DFT results

Formula  Symmetry  Case  Method  Remark  Result
SnGeSeTe(112̄0)  R3m  t_film = 8.3 Å  LDA  -  conduction band minimum below the vacuum level 4.19 eV
BaPbH₆(112̄0)  R3̄m  t_film = 7.2 Å  GGA-PBEsol  -  calculated direct gap Eg,dir 0.600 eV
Mg₂Zn₂STe₃(010)  Cm  t_film = 8.5 Å  GGA-PBEsol  -  mean nearest-neighbor separation 2.479 Å; slab thickness between the outermost nuclei 7.347 Å; shortest interatomic distance 2.285 Å
PtAs₂(001)  C2/m  t_film = 5.5 Å  GGA-PBEsol  -  electronic DOS in a window of about ±0.2 eV centered on the Fermi energy 0.331 states/eV per atom
AlSb  -  neutral Al vacancy in a sheet, 36-site supercell  WC  doubtful  WF 4.04 eV
MgInAlO₄(112̄0)  R3m  t_film = 8.3 Å  PBE+D3(BJ)  -  ionization energy 5.60 eV
Si₃Ge₂Sn(112̄0)  P3m1  H-terminated 6.1 Å slab  RPBE  -  calculated band gap 1.61 eV
Au₃Ag₂  -  (001)-oriented film, approximately 7 Å thick, {110} in cubic notation  AM05  -  electronic DOS in a window of about ±0.2 eV centered on the Fermi energy 0.273 states/eV per atom
YAl2  Fd-3m  neutral Y vacancy, 24-atom cell, Al-rich  BLYP  doubtful: it includes the strain energy of another functional's geometry  formation enthalpy -0.43 eV
alpha-Si₃N₄  -  neutral Si vacancy (site 2 of 2), N-rich limit, 28-atom supercell  GGA-PBE  doubtful: it includes the strain energy of another functional's geometry  formation enthalpy 8.79 eV
NbN  -  (101̄0)-oriented film, thickness ≈ 10 Å, In substituted for the outermost Nb  GGA-PBEsol  -  WF 4.21 eV
CuAl₃(111)  Pm3̄m  t_film = 11.2 Å  EAM (force field)  -  surface energy per unit area 1.09 J/m2
Al₂SeS  P3m1  -  LDA  -  formation energy from the elements -0.81 eV/atom
hcp Ni(0001)  -  t_film = 4.1 Å  LDA  -  net spin moment 0.64 μB per atom
SnGeCr2Te6  -  sheet  PBE+U  -  net spin moment 0.60 μB per atom
CsScCl3  P63/mmc  neutral Sc vacancy, 30-atom cell  GGA-PBE  doubtful: the average over energy may be far from the value at the Fermi level itself, and can even change the other way  electronic DOS in a window of about ±0.4 eV centered on the Fermi energy 0.173 states/eV per atom